First-principles data

Calculations on LaAu in Cmcm, no. 63 with r2SCAN yield a maximum first-shell bond length around gold of 3.246 Å.
Calculations on Ni2AuIn3 in Cmmm, no. 65 (uniaxial [010] strain of +1%) with PBE yield a maximum first-shell bond length around gold of 2.877 Å and an average lateral strain of -0.306 %.
Calculations on PdAuBi8 in C222, no. 21 (biaxial ε_∥ = -2%, (100) plane) with r2SCAN yield a maximum first-shell bond length around gold of 3.072 Å and a perpendicular strain ε_⊥ along the (100) normal of 2.188 %.
Calculations on InAuO in Cmme, no. 67 (biaxial ε_∥ = -2%, (100) plane) with PBEsol yield a maximum first-shell bond length around gold of 2.011 Å and a perpendicular strain ε_⊥ along the (100) normal of 2.711 %.
With r2SCAN, we obtain for AuSn8Sb in C222, no. 21 (biaxial ε_∥ = -1.6%, (001) plane) a maximum first-shell bond length around gold of 2.935 Å and a perpendicular strain ε_⊥ along the (001) normal of 2.075 %.
With PBEsol, we obtain for AuCuSn8 in C222 (-2% uniaxial strain along [100]) a maximum first-shell bond length around gold of 2.873 Å and an average lateral strain of 0.789 %.
With PBE, we obtain for AuCuSnBi in P2/m, no. 10 (uniaxial [010] strain of +0.8%) a maximum first-shell bond length around gold of 2.966 Å.
With PBE, we obtain for Au3PdSn4 in P2/m (+1% uniaxial strain along [100]) a maximum first-shell bond length around gold of 2.975 Å and an average lateral strain of -0.331 %.
With r2SCAN, we obtain for Au2CuSn3 in Cm, no. 8 (biaxial ε_∥ = -2%, (010) plane) a maximum first-shell bond length around gold of 2.952 Å and a perpendicular strain ε_⊥ along the (010) normal of 2.318 %.
With PBEsol, we obtain for PdAuSn8 in C222, no. 21 a maximum first-shell bond length around gold of 2.894 Å.
Calculations on AuIn in Cmmm, no. 65 (at 6 GPa) with PBE yield a maximum first-shell bond length around gold of 2.991 Å and a change in cell volume of -8.457 %.
With PBEsol, we obtain for ordered Au2PbP1.5Sb0.5 in Cm, no. 8 (uniaxial [100] strain of +1%) a maximum first-shell bond length around gold of 2.917 Å and an average lateral strain of -0.315 %.
With PBEsol, we obtain for AuIn4 in C2/m, no. 12 (biaxial ε_∥ = +1%, (100) plane) a maximum first-shell bond length around gold of 2.814 Å and a perpendicular strain ε_⊥ along the (100) normal of -1.055 %.
Calculations on CoNiAu2Sn4 in P2/m, no. 10 (biaxial ε_∥ = +2%, (100) plane) with r2SCAN yield a maximum first-shell bond length around gold of 2.893 Å and a perpendicular strain ε_⊥ along the (100) normal of -1.343 %.
Calculations on AuAg9In2 in Cmmm, no. 65 (biaxial ε_∥ = -1.2%, (001) plane) with PBE yield a maximum first-shell bond length around gold of 2.959 Å and a perpendicular strain ε_⊥ along the (001) normal of 1.549 %.
With PBEsol, we obtain for Pt2AuAg in P2/m, no. 10 (biaxial ε_∥ = -1.5%, (001) plane) a maximum first-shell bond length around gold of 2.857 Å and a perpendicular strain ε_⊥ along the (001) normal of 1.502 %.
Calculations on Pt10AuAlP2 in Pmmm, no. 47 (biaxial ε_∥ = +0.75%, (001) plane) with PBE yield a maximum first-shell bond length around gold of 2.900 Å and a perpendicular strain ε_⊥ along the (001) normal of -1.034 %.
Calculations on Au3Ag2Sn in C2/m, no. 12 (biaxial ε_∥ = -2.4%, (001) plane) with PBEsol yield a maximum first-shell bond length around gold of 2.992 Å and a perpendicular strain ε_⊥ along the (001) normal of 2.357 %.
With PBEsol, we obtain for AuCu3Sn4 in P2/m, no. 10 (uniaxial [100] strain of +3%) a maximum first-shell bond length around gold of 2.813 Å and an average lateral strain of -0.813 %.
Calculations on Au2O3 in Fdd2 with PBEsol yield a maximum first-shell bond length around gold of 2.063 Å.
With PBE, we obtain for AuInSn3 in Cc, no. 9 (biaxial ε_∥ = +0.5%, (100) plane) a maximum first-shell bond length around gold of 2.959 Å and a perpendicular strain ε_⊥ along the (100) normal of -0.733 %.
With PBEsol, we obtain for Mn3AuZn2 in Cmmm, no. 65 (uniaxial [001] strain of +0.8%) a maximum first-shell bond length around gold of 2.724 Å and an average lateral strain of -0.408 %.
Calculations on Na4Au3 in Cmmm, no. 65 with PBEsol yield a maximum first-shell bond length around gold of 3.067 Å.
With PBEsol, we obtain for Sc2Nb2AuCu in Cm (+0.75% biaxial strain in the (001) plane) a maximum first-shell bond length around gold of 3.243 Å.